- SrMgZn2 [R3m]: PBEsol V/N 24.7 A^3/atom
- Ba2CaRuO6 [I4/m]: SevenNet-l3i5 (machine-learned potential) (remark: not the ground state; without LO-TO splitting) ω_max(Γ) 700 cm-1
- PdAuY₂ [Fm3̄m, no. 225]: HSEsol N(E) within ~0.2 eV of E_F 0.560 states/eV per atom, mean magnitude of the group velocity on the Fermi surface 6.926 10⁵ m/s
- VB₂ [R3̄m, no. 166], uniaxial strain ε = +0.8% along [0001]: r2SCAN lowest optical-branch frequency at the BZ center (negative for an imaginary mode) 279.7 cm-1